Simulation summary

Calculations on B2C3N6 [R-3c] with HSE06 hybrid DFT yield a theoretical band gap of 3.6 eV.

With HSE06 hybrid DFT, we obtain for RbCu9ZnMnSb4S13 [#5] a theoretical band gap of 1.9 eV.

With r2SCAN meta-GGA, we obtain for HfMo2O8 (hafnium molybdate) [#176] a theoretical band gap of 4.0 eV.

Calculations on ErY2CuO6 [#12] with HSE06 hybrid DFT (remark: 4f levels left out) yield a theoretical band gap of 2.3 eV.

With HSE06 hybrid DFT, we obtain for CsNb3O8 [#12] a theoretical band gap of 4.0 eV.

As measured, Te (P3121) has a band gap of 0.34 eV (direct). Calculations on Te [Pnnm] with r2SCAN+rVV10 yield a theoretical band gap of 0.8 eV.

With r2SCAN+rVV10, we obtain for Ag2HgSnTe4 [#111] a theoretical band gap of 0.0 eV.

With DD-RSH-CAM, we obtain for Ba2HoInTe5 [#36] (remark: 4f levels left out) a theoretical band gap of 1.7 eV.

With r2SCAN meta-GGA, we obtain for Ag13Sb12O37 [R3] a theoretical band gap of 0.0 eV.

With HSE06 hybrid DFT, we obtain for K2CaSnO4 [#13] a theoretical band gap of 4.3 eV.

With r2SCANh, we obtain for Zn15Ti16SnO48 [#146] a theoretical band gap of 1.8 eV.

Calculations on Ta16Au3C8Sb3 [#44] with r2SCAN meta-GGA yield a theoretical band gap of 0.0 eV.

With r2SCAN meta-GGA, we obtain for RbCuAu4 [#187] a theoretical band gap of 0.0 eV.

Calculations on Li2Mg5N4 [I-42m] with HSE06 hybrid DFT yield a theoretical band gap of 3.2 eV.

With r2SCAN meta-GGA, we obtain for CsScTe2 [C2/c] a theoretical band gap of 1.7 eV.

Calculations on ZnAl31As31Po [#160] with r2SCANh yield a theoretical band gap of 2.0 eV.